* BeMg2CdTe4 (Cm): PET-OMAD-S (machine-learned potential) bulk modulus B_0 40 GPa
* tetragonal Nb₅Cu (No. 123): PET-OMat-S (machine-learned potential) bulk modulus B_0 169 GPa
* triclinic ordered Al₀.₇₅Ga₁.₂₅SiO₅ (No. 1): SevenNet-0 (machine-learned potential) bulk modulus B_0 92 GPa
* trigonal NaMgAu₂In₂ (No. 164): PET-MAD-S 1.6 (machine-learned potential) bulk modulus B_0 48 GPa
* tetragonal Sr₂IrH₅ (No. 107): PBEsol bulk modulus B_0 46 GPa
* Sr2MgZnN (P4/mmm): HSE06 bulk modulus B_0 44 GPa
* Ti4WCu3 (P4/mmm): PBEsol bulk modulus B_0 152 GPa
* MgCdZnTe3 (Cm): PBEsol bulk modulus B_0 42 GPa
* TiV2Mo (Fm-3m): PET-OMAD-S (machine-learned potential) bulk modulus B_0 166 GPa
* Co2LiSn (Fm-3m): HSE06 (remark: doubtful: a missing or small moment may come from starting with too little spin, or none) bulk modulus B_0 143 GPa
* half-Heusler TiPtSn: PET-OMAD-S (machine-learned potential) bulk modulus B_0 143 GPa
* rhombohedral CuAlTe₂ (No. 160): PBEsol bulk modulus B_0 56 GPa